Q: What does DFT-r2SCAN give for Sb_Ge (site 2 of 2) in Ge5HfN8 (No. 82) (1 in 10)?
A: The substitutional energy is 2.38 eV.

Q: What does SCAN give for Zn_Al (site 3 of 3) in Al8SrBa (No. 12) (1 in 24) (remark: doubtful: it includes the strain energy of another functional's geometry)?
A: The substitutional energy is -0.19 eV.

Task: estimate the MACE-MPA-0 (machine-learned potential) result for Si_Al (site 2 of 4) in AlAg (No. 6) (1 in 16).
Answer: substitutional energy 0.58 eV

Q: What does PBEsol+D3(BJ) give for Ga_Si in Al2SrSi2 (No. 164) (1 in 12) (remark: doubtful: it includes the strain energy of another functional's geometry)?
A: The substitutional energy is 0.59 eV.

Task: estimate the PBE+D3(BJ) result for Se substituting for Te in PtTe2 (P-3m1) (1 in 18).
Answer: substitutional energy 0.13 eV

Task: estimate the DFT-PBEsol result for Ag_Ni (site 1 of 2) in Ni3CoSi8 (No. 65) (1 in 6).
Answer: substitutional energy 3.48 eV

Task: estimate the PET-OMAD-S (machine-learned potential) result for As_Si (site 1 of 3) in Ni6Pt2GeSi3 (No. 6) (1 in 6).
Answer: substitutional energy 1.50 eV

Q: What does DFT-PBE give for Pb_Ga in zinc blende GaN (1 in 27)?
A: The substitutional energy is 4.26 eV.

Task: estimate the PET-MAD-S 1.6 (machine-learned potential) result for Ba_Rb (17-fold site) in Sn2Au7Rb4 (No. 166) (1 in 8).
Answer: substitutional energy -0.82 eV

Task: estimate the SevenNet-0+D3(BJ) (machine-learned potential) result for Br substituting for Te (site 2 of 3) in BiTe (P-3m1) (1 in 18).
Answer: substitutional energy -0.74 eV

Q: What does PBE+D3(BJ) give for Al_Ge (4-fold site) in Ge3Si3N8 (No. 44) (1 in 6) (remark: doubtful: it includes the strain energy of another functional's geometry)?
A: The substitutional energy is -0.97 eV.

Q: What does PET-OMat-S (machine-learned potential) give for Lu_La in alpha-ThSi2-type LaSi2 (1 in 10)?
A: The substitutional energy is 0.85 eV.